Calculated properties

tantalum monophosphide (space group I4_1md), freestanding 1.71 nm thick membrane with (001) surface orientation, made, Ta-terminated upper face, dissimilar lower face, 12 atomic layers / r²SCAN (remark: this method missed its lab check on elements' work functions; magnetic here, unlike the bulk, perhaps spuriously) / work function (mean of the top and bottom faces) 4.76 eV
an adlayer of OH on Ir(211), 1.09 nm² cell / rev-vdW-DF2 (remark: at best metastable in rev-vdW-DF2; lies above a mixture of thinner and denser layers in rev-vdW-DF2) / work function (7.3 per nm²) 5.39 eV / mean Bader charge per adsorbate (7.3 per nm²) -0.41 e / work function (9.1 per nm²) 5.38 eV / mean Bader charge per adsorbate (9.1 per nm²) -0.41 e
an adlayer of CN on Si-terminated tetragonal MoSi2(112), 1.24 nm² cell / rev-vdW-DF2 (remark: the surface itself rearranges; may be far too high, as forms that rebuild the surface were set aside) / work function (11.3 per nm²) 7.58 eV / mean Bader charge per adsorbate (11.3 per nm²) -1.51 e
molybdenum monophosphide (space group P-6m2), freestanding 3.98 nm thick membrane with (0001) surface orientation, made, 25-atomic-layer slab with two Mo-terminated surfaces / PBEsol on rescaled r²SCAN geometries (remark: this method missed its lab check on elements' work functions) / work function 4.17 eV